## dimerized Si(100) (2×1) with a single F chemisorbed on every dimer atom, one impact of a neutral 15 eV Ar atom, incident along the normal, aimed at a point 0.1 Å from the highest atom, which is F, on a line that passes 0.11 Å from F 1.5 Å above the top and 0.60 Å from Si at the top, slab at 0 K
r²SCAN molecular dynamics results
remark: not checked against measurements; one trajectory, not a mean
angle of reflection θ_r of Ar relative to the normal: 14 °
scattering angle of reflected Ar relative to the incident direction: 166 °

## graphite(0001) surface, one impact of a neutral 5 eV Ar atom, incident at 60° from the normal, on a line that passes 1.80 Å from C at the top and 0.95 Å from C at the top, slab at 0 K
r²SCAN molecular dynamics results
remark: not checked against measurements; one trajectory, not a mean
angle of reflection θ_r of Ar relative to the normal: 67 °
scattering angle of reflected Ar relative to the incident direction: 53 °

## rearranged form of amorphous SiO2 with F, one impact of a neutral 15 eV Ar atom, incident along the normal, aimed at a point 0.1 Å from the middle of the widest gap between the top atoms, on a line that passes 1.84 Å from F 0.5 Å below the top and 1.56 Å from O 1.2 Å below the top, slab at 0 K
r²SCAN molecular dynamics results
remark: not checked against measurements; one trajectory, not a mean; a learned potential made the glass
angle of reflection θ_r of Ar relative to the normal: 30 °
scattering angle of reflected Ar relative to the incident direction: 150 °

## restructured a-Si3N4 with NH2 and NH, one impact of a neutral 15 eV Ar atom, incident along the normal, aimed at a point 0.1 Å from the middle of the widest gap between the top atoms, on a line that passes 1.87 Å from H 2.1 Å below the top and 0.54 Å from N 3.1 Å below the top, slab at 0 K
r²SCAN molecular dynamics results
remark: not checked against measurements; one trajectory, not a mean; a learned potential made the glass
angle of reflection θ_r of Ar relative to the normal: 45 °
scattering angle of reflected Ar relative to the incident direction: 135 °